compound; space group; case; theory; remark; result
amorphous In-Ga-Zn oxide (In:Ga:Zn = 1:1:2); -; O atom (bonded to 1 In, 1 Ga and 2 Zn at 1.87 to 2.18 Å), defect-free, quenched sample 1; r2SCAN with semicore states; "such values missed their lab check; a learned potential made the glass"; ¹⁷O NMR quadrupolar coupling parameter C_Q -2.86 MHz
bare rutile TiO2(110); -; ordered monolayer of the thiol C4H10S (R-SH → RS* + H*, R = butyl, H* on a surface anion); rev-vdW-DF2; "not checked against measurements; sensitive to the slab's thickness; a small difference, which magnifies errors; at one density or more, not every molecule is bonded to the surface; at one density or more, protons moved, so the layer isn't quite the equation's product"; grafting energy per additional molecule between grafting densities of 3.49 and 5.23 nm⁻² (negative = favourable) -0.2 eV
alpha-quartz SiO2; P3221; Se on O's site, charge +1, spin 1/2, about C1 symmetry, nucleus: O with 2 Si at 1.59 to 1.64 Å, 3.0 Å from the atom with the most spin; DD-PBE0 on HSE06 geometries; -; "¹⁷O Fermi contact term -2.27 MHz; ¹⁷O axial hyperfine parameter b with A∥ = a + 2b -3.36 MHz; ¹⁷O quadrupole coupling constant -5.44 MHz; integrated spin magnetization in the atom's Voronoi volume 0.019 electrons"
SrIn3; #194; crystal structure from r2SCAN; HSE06 + Boltzmann transport with a constant mean free path; the same calculation in r2SCAN missed its lab check; "ordinary R_H (B ∥ a, B → 0, 295 K) 2.00 ×10⁻¹⁰ m³/C; R_H (ordinary, B → 0, B ∥ c, T = 295 K, negative if electron-like) 7.64 ×10⁻¹⁰ m³/C; ordinary Hall coefficient R_0 in the weak-field limit at 295 K, averaged over directions (negative for electron-like carriers) 3.88 ×10⁻¹⁰ m³/C"
diamond-cubic Ge; Fd-3m; Sn on Ge's site next to a vacancy of Ge, net spin 1 μB at charge -1 and 0 μB at charge -2; HISS; "it has rearranged away from the named sites; depends on the cell's size; such values missed their lab check"; "emission FWHM at 0 K for electron capture in charge state -1 0.06 eV; PL FWHM (0 K, hole capture, initial charge -2) 0.05 eV"
organosilicate glass (SiCOH) with CH3/Si = 1/3 (Si30C10O55H30 model); -; one Cl2 molecule, one cell's permeation bottleneck, transition state, inside a 13 Si/13 O ring, center 1.66 Å from the nearest original glass atom position, tightest contact 2.61 Å from Cl to H; r2SCAN+rVV10; "the glass is a bond-switching model; a lower path may be missing"; "net AIM charge on the molecule 0.01 e; bond distance within the molecule 1.973 Å; maximum displacement d_max of any glass atom 2.29 Å; E_strain (glass) 0.86 eV"
a Ga dangling bond (backed by two As and one O) near the interface of Al2O3 on Ga-terminated GaAs(001); -; 0.8 Å into the GaAs from interface 1, the upper cation-terminated (001) face of GaAs against Al2O3, total charge 0, reaction: Ga-H + H′2 → Ga-H′ + HH′; DFT (r2SCAN); "one path at one site in one model; the start was held apart, and is no minimum; a doubtful saddle; no saddle lies above both ends; not checked against measurements"; forward activation energy 0.00 eV
2H-aluminum nitride; -; interstitial H, total magnetization (μB): 1 for q = 0, 0 for q = -1; HISS; "one charge is never the lowest (negative U); such values missed their lab check"; "vertical emission energy for radiative electron capture at charge state 0 2.23 eV; E_abs for electron photoemission to the conduction band from q = -1 (vertical) 5.19 eV; vertical emission energy for radiative hole capture at charge state -1 1.43 eV; vertical optical transition energy for hole ionization at q = 0 4.39 eV"
O_i defect in amorphous In-Ga-Zn oxide, cation ratio In:Ga:Zn = 10:1:1; -; Fermi energy at E_C, chemical potential set by ½O2; HISS; "a learned potential made the glass; not checked against measurements, and a related check on crystals missed"; "root-mean-square deviation of the formation energy from its site average, charge 0 0.21 eV; root-mean-square deviation of the formation energy from its site average, charge -2 0.39 eV"
the gas-phase dissociation Al(NCO) → Al + NCO; -; -; r2SCAN-D4//ωB97X-D3(BJ); not checked against measurements; ΔE_diss(0 K) 5.14 eV
Ru(0001) whose terrace holds 4.0 F atoms per nm²; -; etch step *RuF3 + *F → RuF4(g) (the Ru is an adatom, and takes F from the terrace), 1.01 nm^2 surface supercell; transition-state theory on rev-vdW-DF2//r2SCAN+rVV10; "not checked against measurements; a higher saddle may lie on the way; a structure isn't fully relaxed; its electronic state is in doubt; the products lie above the transition state"; "log10(k/s⁻¹) for barrier crossing at 25 °C 1.8; log10(k/s⁻¹) for barrier crossing at 250 °C 6.4; log10(k/s⁻¹) for barrier crossing at 600 °C 8.8"
amorphous Al2O3 bearing 7.2 fluorine atoms per square nanometer; -; F atom (bonded to 2 Al of the surface) of reacted XeF2 (split into Xe (with no bond to the surface) and 2 × F (on Al)), adsorbate coverage of 0.90 per nm²; r2SCAN ΔSCF on r2SCAN+rVV10 geometries; "its lab check passed, but had no case like this; one small patch, and a learned potential made the glass; the surface is metastable, as it has a lower form; other products may be lower"; F 1s core-level binding energy (CLBE, from the surface's pre-adsorption vacuum level, aligned to one measured peak) 694.92 eV
In-Ga-Zn oxide (amorphous, 2:1:1 metal atomic ratio); -; "O atom (neighbours Ga at 1.88 Å (which has 3 O), Zn at 2.06 Å (4 O), Zn at 2.09 Å (4 O), In at 2.30 Å (5 O); 2.35 Å from the defect) at an O vacancy (charge +1; the missing O was bonded to 1 In, 1 Ga and 1 Zn; nearest metals Ga at 1.7 Å, In at 1.9 Å, Zn at 2.0 Å, Ga at 3.2 Å and Zn at 3.5 Å)"; DFT (r2SCAN); "a learned potential made the glass; this form is never the stable one in HSE06"; "site-projected s spin magnetisation (PAW sphere) 0.007 electrons; p-orbital spin population in the atom's PAW sphere 0.065 electrons"
amorphous-phase InGaZnO4; -; O atom (bonded to 1 In, 1 Ga and 2 Zn at 1.88 to 2.18 Å), quenched sample no. 3, free of defects; LAK on r2SCAN geometries; "such values missed their lab check; a learned potential made the glass"; ¹⁷O NMR quadrupolar coupling parameter C_Q -3.16 MHz
amorphous indium-zinc oxide (1:3 In:Zn); -; "Zn atom (bonded to 3 O; to 4 O without the defect; 2.25 Å from the defect) at interstitial H (charge -1; as a hydroxyl; nearest metals Zn at 2.2 Å, Zn at 2.3 Å, Zn at 2.4 Å, Zn at 2.6 Å and In at 2.8 Å)"; HSE06 on r2SCAN geometries; "such values missed their lab check; a learned potential made the glass; it may ionize in a larger cell; metals trap two of the electrons, and in HSE06 such forms are almost never as stable as charge +1"; ⁶⁷Zn quadrupolar coupling constant C_Q 28.1 MHz
disilicon dinitride oxide; #36; H–H defect pair (H_i–H_i), defect charge 0, Cs point symmetry; HSE06 at r2SCAN's lattice; -; length of the defect's H-H bond 0.737 Å
the reaction Al(N(CH3)2)(acac)* → Al(N(CH3)2)* + acac* on Al/Rh-terminated RhAl(110); -; acac: acetylacetonate; harmonic transition-state theory on RPBE//rev-vdW-DF2; DFT didn't follow the whole path; "log10 of the forward rate constant in s⁻¹ at 200 °C -1.7; log10 of the forward rate constant in s⁻¹ at 300 °C 0.9; log10 of the forward rate constant in s⁻¹ at 400 °C 2.8; lg(k_rev/s⁻¹) at 300 °C, site-normalised, unit coverages 13.1"
bare TiN(100); -; "reaction [C4H9S]* + Mo(NtBu)2(NMe2)2 → NMe2* + [C4H9S]Mo(NtBu)2(NMe2) (Mo(NtBu)2(NMe2)2 = bis(tert-butylimido)bis(dimethylamido)molybdenum) at a full inhibitor layer of butanethiol (bound by BuSH → C4H9S* + ½ H2; 5.6 per nm²), less one molecule per cell,, 1.78 nm² cell, gas at 10 Pa"; transition-state theory on optB88-vdW//r2SCAN+rVV10; "not checked against measurements; from a constrained structure, not a true saddle; its electronic state is in doubt; the reference layer relaxed to a lower form; with estimated vibrations"; log10[k(250 °C)/s⁻¹] for the adsorbed precursor state reacting -49.5
free-standing (100) slab of polar orthorhombic (Pca21) HfO2 with 4 cation layers; -; polar axis ∥ c, surface O-to-F exchange (2 F per O) at a coverage of 2 exchanged O per 25 Å² on each face; r2SCAN+rVV10; not checked against measurements; "surface excess stress parallel to the cell edge of length 5.01 Å (positive values indicate tension) 0.41 N/m; surface stress σ_s perpendicular to the 5.01 Å cell vector (negative if compressive) -0.56 N/m; magnitude of the surface shear stress along the 5.01 Å cell edge 0.72 N/m"
gaseous AsH2(NHtBu); -; name: (tert-butylamino)arsine; r2SCAN-D4//ωB97X-D3(BJ); not checked against measurements; vertical ionisation energy (VIE) 8.45 eV
Si-Si bond cleavage in SiH2(OH)-SiH2SiH3 (a cluster model of silicon) by F⁻ in aqueous solution; -; 1 M etchant, 3 more waters treated explicitly, associative channel; DLPNO-CCSD(T)/CBS//B3LYP-D4 plus ωB97M-V/SMD solvation; this method missed its lab check; "G(reactant complex) − G(separated reactants) at 25 °C 21.3 kJ/mol; activation free energy from the separated reactants to the first transition state (Si–F bond formation) at 25 °C 53.1 kJ/mol; Gibbs free energy at 25 °C of adduct intermediate Int1 referenced to the infinitely separated reactants 37.5 kJ/mol; relative Gibbs energy of TS2 (Si-Si cleavage, 25 °C, separated reactants = 0) 53.5 kJ/mol; ΔG(IM2) relative to isolated reactants (bond cleaved, new group on central atom, T = 25 °C) 39.1 kJ/mol; TS3 free energy referenced to the free reactants (H transfer, 25 °C) 37.0 kJ/mol"
gaseous bis(acetylacetonato)platinum (Pt(acac)2); -; "C atom (bonded to 3 H and C; one of 4 alike), free molecule"; HSE06 ΔSCF on r2SCAN+rVV10 geometries; its lab check passed, but lacked some of these elements; "vacuum-referenced C 1s core-level binding energy calibrated against one experimental peak 290.65 eV; C 1s chemical shift referenced to the carbon atom bonded to 4 H in the free CH4 molecule -0.19 eV"
gas-phase reaction SiH2(NMe2)2 + HF → SiHF(NMe2)2 + H2; -; -; transition-state theory on ωB97M(2)//PBE0-D3(BJ); "not checked against measurements; the barrier from the reactants' complex may be much higher"; "log10 of the pseudo-first-order rate coefficient (s⁻¹) at 200 °C under 100 Pa of the co-reactant -9.1; log10 of the pseudo-first-order rate coefficient (s⁻¹) at 300 °C under 100 Pa of the co-reactant -7.2; log10 of the pseudo-first-order rate coefficient (s⁻¹) at 400 °C under 100 Pa of the co-reactant -5.8"
In-Ga-Zn oxide (amorphous, 1:1:4 metal atomic ratio); -; O atom (bonded to 3 In and 1 Zn at 2.15 to 2.39 Å), quenched sample no. 4, free of defects; LAK on r2SCAN geometries; "such values missed their lab check; a learned potential made the glass"; ¹⁷O NMR quadrupolar coupling parameter C_Q 1.28 MHz
SiCl4 adsorbed on Ir(111); -; -; rev-vdW-DF2; -; maximum Cl–Si bond distance in the adsorbate 2.04 Å
Ca3Ir4Si4; #217; crystal structure from r2SCAN; hybrid DFT (HSE06); -; "Sharvin conductance per unit area through the (001) plane 0.233 ×10¹⁵ S/m²; Sharvin conductance per unit area through the (110) plane 0.242 ×10¹⁵ S/m²; Sharvin conductance per unit area through the (111) plane 0.247 ×10¹⁵ S/m²"
gas-phase dissociative electron attachment e⁻ + InMe2(OMe) → InMe2 + OCH3⁻; -; -; B2GP-PLYP-D3(BJ)//ωB97X-D3(BJ); not checked against measurements; 0 K thermochemical threshold energy 1.90 eV
amorphous-phase Ga2O3; -; "Ga atom (bonded to 5 O; 3.75 Å from the defect) at an O vacancy holding one H (charge +1; as H on metal; the missing O was bonded to 3 Ga; nearest metals Ga at 1.8 Å, Ga at 2.0 Å, Ga at 2.3 Å, Ga at 3.1 Å and Ga at 3.2 Å)"; LAK on r2SCAN geometries; "such values missed their lab check; a learned potential made the glass; the sign means little, as η is near 1"; ⁷¹Ga quadrupolar coupling constant C_Q 19.9 MHz
SiFI adsorbed on Si/Ti-terminated C54-TiSi2(131) (axes a < b < c); -; -; rev-vdW-DF2; some starts fell apart, so it may be short-lived; "net adsorbate charge (Bader partitioning of the electron density) -0.67 e; work function change upon adsorption at one adsorbate per 1.11 nm² 0.20 eV; wavenumber of the stiffest harmonic adsorbate mode 502 1/cm"
layer of adsorbed acetylacetonate ligands on the Al/Co-terminated CoAl(110) surface; -; 1.6 nm² cell, acac: acetylacetonate; r2SCAN+rVV10//rev-vdW-DF2; "not checked against measurements; at best metastable in rev-vdW-DF2; the slab's lower magnetic state isn't used"; average formation energy per adsorbate at a coverage of 2.5 nm⁻², relative to gas-phase CH4, H2O and H2 4.06 eV
gas-phase dissociative ionization e⁻ + TiCpCl → TiCl⁺ + Cp + 2 e⁻; -; -; B2GP-PLYP-D3(BJ)//ωB97X-D3(BJ); not checked against measurements; 0 K thermochemical threshold energy 11.67 eV
perovskite phase of LaLuO3; -; epitaxial (001) film, in-plane biaxial strain of 0%, orthorhombic Pnma; DFT-PBEsol; "not checked against measurements; 4f levels left out"; theoretical bandgap 4.51 eV